1. Nb1 Ru2 Ti1 (P4/mmm, No. 123), at a (001) biaxial strain of +1%: PBE+rVV10L (remark: doubtful) D(E) averaged from about 0.4 eV below to about 0.4 eV above EF 0.834 states/eV per atom
2. LiAg2 (P-3m1), Cu substituting for Li, 1 in 9: PBE D(E) averaged from about 0.4 eV below to about 0.4 eV above EF 0.280 states/eV per atom